Cu₂Te (C2/m) by DFT (LDA) => formation energy -0.03 eV/atom; vs lab value: Cu2Te (phase not stated): formation enthalpy -41.8 kJ/mol (298.15 K)
Ni₃Te₄ (R-3m), at 5 GPa by hybrid DFT (HSE06) => volume 18.9 Å³/atom
NiPdPtSi₃ (Pm) by HISS => density of states within about 0.4 eV of the Fermi level 0.205 states/eV per atom
Al2H2FBr3 (P3m1) by r2SCAN+D3(BJ) => hole mass (harmonic mean over directions) 1.392 m_e
MoTi₃C₃N (R3m), -2.25% biaxial strain in the (10-10) plane, other dimensions held by DFT (r2SCAN) => mean distance to the nearest neighbour 2.104 Å, shortest distance from C to its first shell of neighbours 2.085 Å, longest distance from C to its first shell of neighbours 2.153 Å
SnLa₂SrO₆ (R-3) by SCAN => formation energy -3.11 eV/atom
ordered VS₀.₅Te₀.₇₅Se₀.₇₅ (Pm) by r2SCAN+rVV10 => density of states within about 0.4 eV of the Fermi level 0.359 states/eV per atom, spin polarisation near the Fermi level 5.02 %, largest spin moment on one atom 1.165 μB
NbNaCs₂OF₅ (I4mm), +1% uniaxial strain along [110], other dimensions held by PBEsol+DMFT => largest lasting moment of a d shell in the paramagnet 0.977 μB, largest instantaneous moment of a d shell 1.473 μB
BaSrRhH5 (Imm2), -2.4% uniaxial strain along [100] by DD-PBE0 => calculated smallest direct gap 1.147 eV
ordered TaPtSi₀.₅Ge₀.₅ (Pm) by DFT (r2SCAN) => formation energy -0.46 eV/atom
AlZn₃Ba₄ (Pmm2), +1.5% shear strain between [100] and [001] by WC => density of states within about 0.2 eV of the Fermi level 0.699 states/eV per atom
C₁₀H₁₂Br₂CuN₄O₂ (P-1), at 1 GPa by r2SCAN+D3(BJ) => largest spin moment on one atom 0.557 μB
In2B2As3Bi (Fmm2) by PET-OMat-S (machine-learned potential) => lowest optical phonon at the zone centre (negative if imaginary) 36.30 cm⁻¹
La2FeGe4 (Amm2) by DFT (r2SCAN) (remark: doubtful) => formation energy -0.62 eV/atom
GeSiC (P-3m1), -3.6% biaxial strain in the (0001) plane by rev-vdW-DF2 => density of states within about 0.2 eV of the Fermi level 0.169 states/eV per atom, energy relative to the unstrained cell 43.58 meV/atom, mean in-plane stress, positive in tension -13.79 GPa
Bi₂AgAu₂Ni₃ (Amm2) by hybrid DFT (HSE06) => calculated band gap 0.00 eV
PtW₃ (Pm-3n), -1% biaxial strain in the (001) plane by DFT (r2SCAN) => density of states within about 0.2 eV of the Fermi level 0.857 states/eV per atom, energy relative to the unstrained cell 6.918 meV/atom, mean in-plane stress, positive in tension -7.182 GPa
PbLaO₂Br (I4mm) by revTPSS => formation energy -2.30 eV/atom
PtIrFe₆Ti₈ (I4/mmm), -1% biaxial strain in the (110) plane by r2SCAN+rVV10 => density of states within about 0.4 eV of the Fermi level 0.725 states/eV per atom
Mn₂MgSiO₆ (R3) by DFT (r2SCAN) (remark: not the ground state) => volume 9.5 Å³/atom
Fe₃Si₂ (R-3m), -2.25% biaxial strain in the (0001) plane by AM05 => net magnetic moment 0.90 μB/atom
PbMn₃ (Pm-3m) by r2SCAN+rVV10 (remark: not the ground state) => formation energy 0.19 eV/atom
KCs₂HS₂O₈ (C2/m) by WC (remark: doubtful: it includes the strain energy of another functional's geometry) => formation energy -1.78 eV/atom
wolframite-type TaScO₄, +2.4% uniaxial strain along [010] by GW (G0W0 from HSE06) => calculated smallest direct gap 6.412 eV